Computed values

When AlSbSiSe in P3m1 is calculated with rev-vdW-DF2, the K0 is 27 GPa.